non-crystalline HfO2 with 6.7 surface OH groups per square nanometer, reaction O-[C3H9Si]* + GaMe3 → O-GaMe2* + [C3H9Si]Me (GaMe3 = trimethylgallium) at a full inhibitor layer of (dimethylamino)trimethylsilane (bound by SiMe3(NMe2) + H* → SiC3H9* + C2H7N; 2.5 per nm²), 10 Pa gas pressure, 1.19 nm² cell by transition-state theory on rev-vdW-DF2//r²SCAN+rVV10 (remark: not checked against measurements; one patch of a glass that a learned potential made; with estimated vibrations) → log10 of the net rate per site in s⁻¹, ignoring competing reactions (150 °C) -26.2, log10 of the net rate per site in s⁻¹, ignoring competing reactions (250 °C) -21.9, log10 of the net rate per site in s⁻¹, ignoring competing reactions (350 °C) -18.9